Computed values

At the DFT-r2SCAN level, RhAl (CsCl prototype), Σ5 (310)[001] symmetric tilt GB, Ni on Rh site (one impurity atom per 0.84 nm²) (remark: not checked against measurements) shows a segregation energy from a substitutional site in bulk RhAl (negative if bound) (most stable site) of -0.62 eV.

According to DFT-r2SCAN, the CuAl₂(110) surface (I4/mcm, tetragonal) (C16 structure, 16.9 Å slab, relaxed in the 1×1 cell, cut between atomic planes 1.35 Å apart, with 1 Al per cell outermost on one side and 2 Al per cell on the other, on the side cut with 1 Al per cell outermost, for the outermost Al atom) has an outward displacement from the bulk site of -0.35 Å, a lateral displacement from the bulk site of 0.00 Å, a Bader charge of 1.10 e and a shortest Al-Cu distance of 2.48 Å.

At the r²SCAN on HSE06 geometries level, substitutional molybdenum on the silicon site in 4H-SiC (P6₃mc, hexagonal) (4H polytype, charge +1, spin 1/2, on the quasi-cubic site of Si, about Cs symmetry, nucleus: Mo with 4 C at 1.97 to 2.01 Å, part of the defect and with the most spin) (remark: not checked against measurements) shows a quadrupole coupling eQVzz/h of ⁹⁵Mo of -4.79 MHz.

At the DFT-r2SCAN level, a Ga atom (bonded to 4 O; 3.55 Å from the defect) at an O vacancy holding one H (charge -1; as H on metal; the missing O was bonded to 2 Ga and 2 Zn; nearest metals Ga at 1.6 Å, Zn at 1.7 Å, Zn at 2.0 Å, Ga at 2.5 Å and Zn at 3.4 Å) in melt-quenched amorphous InGaZnO₄ (quench rate 3 K/ps) (remark: such values missed their lab check; a learned potential made the glass; it may ionize in a larger cell; metals trap two of the electrons, and in HSE06 such forms are almost never as stable as charge +1; the sign means little, as η is near 1) shows a quadrupole coupling C_Q of ⁷¹Ga of 6.4 MHz and a field-gradient asymmetry η of 0.95.